DFT results

Calculations on substitutional arsenic on the selenium site (As_{Se}) in Al4CdP4Se [R3m] (1/4 substitution) with vdW-DF2 (remark: doubtful: the moment doesn't fit the electron count, so bands are partly filled on this k-mesh) yield a net spin magnetic moment per cell of 0.555 μB and a largest on-site spin moment of 0.143 μB. Calculations on SrPbScBiO6 [R3] with HSE06 yield an electron effective mass of 0.62 m_0. Calculations on VW2Ta2C5 (1 1 0) [I4/mmm] (6.5 Å thick layer) with HISS yield a work function φ of 3.99 eV. With HSE06, we obtain for substitutional niobium on the ruthenium site (Nb_{Ru}) in orthorhombic RuB2 (1/8 substitution) a substitution energy E_sub of -0.14 eV. Calculations on Fe2LaSi (11-20) [R-3m] (4.0 Å thick layer) with HSE06 yield a work function φ of 3.48 eV. With PBEsol, we obtain for Bi2AgS3F [P21/m] a calculated minimum direct band gap of 1.033 eV. With HSE06, we obtain for a neutral magnesium vacancy defect (Vac_{Mg}) (site 1 of 3) in HgCd2Mg3S6 [Cm] (36-atom host supercell) a calculated max. energy gap near EF of 2.169 eV, a calculated energy separation between the highest filled and lowest empty states of 0.000 eV, a net spin magnetic moment per cell of 2 μB and a largest on-site spin moment of 0.314 μB. Calculations on Ca2TiPb3O10 [P-1] with PBEsol yield an average volume per atom of 13.6 Å3/atom. Calculations on Ta3CrTi2C6 [P-1] with PBEsol+DMFT yield a maximum long-time d-shell magnetic moment in the paramagnetic phase of 1.282 μB and a highest instantaneous on-site magnetic moment of the d electrons of 2.230 μB. Calculations on NbCs2Cl4I2 (1 0 0) [I4/mmm] (7.7 Å thick layer) with r2SCAN yield a density of states N(E) averaged over approximately EF ± 0.2 eV of 1.145 states/eV per atom. With PBEsol, we obtain for substitutional niobium on the chromium site (Nb_{Cr}) in CrMo2VO6 [R3] (1/4 substitution) a lattice parameter along the a axis of 4.646 Å, a lattice constant c of 15.75 Å, a ⟨d⟩ from the doped site to its 6 NNs of 2.084 Å and a ΔV/V (per-atom volumes) of 1.978 %. With r2SCAN+rVV10, we obtain for Co substituting for Ni (next to 12 Ni) in CrNi7 [Fm-3m] (1 in 28) (remark: doubtful: it includes the strain energy of another functional's geometry) a substitution energy E_sub of -0.20 eV.